DFT results

formula, space group, case, theory, remark, result
CH₃CH(CH₃)OH* → CH₃CH(CH₂)OH* + H* on EtCp-precovered Ru(0001) (1.9 EtCp/nm²), -, 1.59 nm² cell, harmonic transition-state theory on r2SCAN+rVV10//rev-vdW-DF2, "the same calculation in rev-vdW-DF2 missed its lab check on clean surfaces' barriers; may be too fast, as any rise to the separated fragments isn't counted", log₁₀ of the forward rate constant kf (s⁻¹) at 200 °C 4.7; log₁₀ of the forward rate constant kf (s⁻¹) at 300 °C 6.0; log₁₀ of the forward rate constant kf (s⁻¹) at 400 °C 6.9
gas-phase reaction Hf(NHiPr)(NMe2)3 → HfH(NMe2)3 + HN=CMe2, -, -, transition-state theory on ωB97M(2)//PBE0-D3(BJ), not checked against measurements; the saddle lies below the separated products, log10 k_uni (s⁻¹) in the high-pressure limit at 200 °C -3.9; log10 k_uni (s⁻¹) in the high-pressure limit at 300 °C -1.0; log10 k_uni (s⁻¹) in the high-pressure limit at 400 °C 1.1
gaseous GeBr3, -, name: tribromogermyl radical, ωB97M-V//ωB97X-D3(BJ), -, Br 4p contribution to the hole orbital after ionisation without geometry relaxation 52 %; Ge 4p contribution to the hole orbital after ionisation without geometry relaxation 24 %; Ge 4s contribution to the hole orbital after ionisation without geometry relaxation 21 %; root-mean-square (RMS) radius of the orbital from which the electron is removed in vertical ionization 2.2 Å
decomposition of adsorbed Ta(cyclo[CCHCHCHCH])(CO)₄ to adsorbed Ta(CO)₄ and adsorbed cyclo[CCHCHCHCH] on the silicon-terminated (10-12) surface of TaSi₂, -, -, harmonic transition-state theory on r2SCAN+rVV10//rev-vdW-DF2, "the same calculation in rev-vdW-DF2 missed its lab check on barriers; the surface itself rearranges; the barrier may be far too high, as the path may not begin at the reactant's lowest pose", "log₁₀ of the forward rate constant kf (s⁻¹) at 200 °C 4.7; log₁₀ of the forward rate constant kf (s⁻¹) at 300 °C 6.7; log₁₀ of the forward rate constant kf (s⁻¹) at 400 °C 8.1; log10 of the reverse rate coefficient in s⁻¹ per surface site at 300 °C, for unit coverages of the reacting species 1.8"
monoclinic hafnium oxide, -, "Taᵢ center, net spin 1 μB at charge +2 and 0 μB at charge +1", DD-r2SCAN, "such barriers missed their lab check, and real ones can be far lower", "classical barrier to electron trapping by the defect in charge state +2, from configuration-coordinate curves 0.52 eV; Eb (Marcus), electron capture, q = +2 0.39 eV"
an isolated pair of neutral Se and Lu atoms, -, "lowest electronic state found, relative to the separate atoms", scalar-relativistic Hartree-Fock, not checked against measurements, E_int at R = 0.8 Å 492.9 eV; E_int at R = 0.9 Å 304.6 eV; E_int at R = 1 Å 193.2 eV; E_int at R = 1.1 Å 124.5 eV; E_int at R = 1.2 Å 81.63 eV; E_int at R = 1.3 Å 54.45 eV
wurtzite Zn₀.₆₇Mg₀.₃₃O:Sn with 2.08% cation-site substitution and 2.08% of cation sites vacant for charge compensation, -, "stress-free, one quasi-random Zn30Mg16SnO48 cell", r2SCAN+rVV10, -, average effective coordination number of Zn 4.0; average bond distance of Zn to its bonded neighbors 1.971 Å; average effective coordination number of Mg 3.9; average bond distance of Mg to its bonded neighbors 1.960 Å; average effective coordination number of Sn 4.9; average bond distance of Sn to its bonded neighbors 2.030 Å
W_2 on the (101) surface of α-cristobalite SiO₂ bearing 4.9 F atoms per nm², -, lowest flat-lying form, r2SCAN+rVV10, the flat form isn't level, "d_min(W-W) in the cluster 2.11 Å; shortest distance to a surface F atom 2.13 Å; total Bader charge of the cluster 0.70 e; Hirshfeld net spin population N↑ − N↓ of the cluster 0.0 μB; adhesion energy of the cluster to the support, without cluster relaxation energy (positive = attractive) 1.04 eV"
[Sn(HO₂)₂(OH)₂(H₂O)₂](aq), -, "octahedral, singlet, ligand bound by 2 O, protonated at O ×2; ligand, in any protonation state: peroxide", B3LYP-D4/C-PCM with 12 explicit outer waters, -, mean tin–ligand oxygen bond length 2.098 Å; average tin–hydroxide bond distance 2.018 Å; d_avg(Sn–OH₂) 2.215 Å; number of solute–outer water hydrogen bonds with the solute as donor 5; number of H-bonds accepted from outer-shell waters 7
Mo, Im-3m, "Mn on Mo's site at the 1/2⟨111⟩ edge dislocation, Burgers vector 1/2⟨111⟩, line along ⟨112⟩, glide plane (110), one defect per 7.7 Å of line", r2SCAN on PBEsol geometries, this method missed its lab check in other metals; relaxed with another moment than this method's, dislocation binding energy Eb (Eb > 0 means attraction) 0.62 eV
non-crystalline Si₃N₄ with 4.3 surface NH₂ and 4.3 surface NH per square nanometer, -, "reaction [C6H4N3]* + MoO2Cl2 → Cl* + [C6H4N3]MoO2Cl at a full inhibitor layer of benzotriazole (bound by benzotriazole + NH2* → C6H4N3* + NH3; 3.4 per nm²), 1.16 nm² cell, gas at 10 Pa", transition-state theory on HSE06-D3(BJ)//r2SCAN+rVV10, not checked against measurements; an unconfirmed saddle; its edge-sharing tetrahedra may be unusually reactive; one patch of a glass that a learned potential made; the slab has a lower form; with estimated vibrations, "log10 of the site-normalised net rate (s⁻¹) at 250 °C, parallel reactions not considered -6.7; log10 of the site-normalised net rate (s⁻¹) at 400 °C, parallel reactions not considered -5.4; log10 of the site-normalised net rate (s⁻¹) at 550 °C, parallel reactions not considered -4.5"
a (001) superlattice of rutile TiO2 and ZrO2, -, "7 and 1 cation planes in turn, stress-free, space group Pmna, the ideal rutile cell's axes a ≤ b, single domain at 0 K and fixed strain", GGA-PBEsol, the same calculation in r2SCAN+rVV10 missed its lab check; undoped rutile TiO2 comes out much too soft, finite-field dielectric constant along the stacking direction between ±1 MV/cm 253; electric-field-induced polarisation along the stacking direction at 1 MV/cm 22.35 μC cm⁻²; dielectric energy density under a field of 1 MV/cm applied normal to the layers 9.82 J/cm³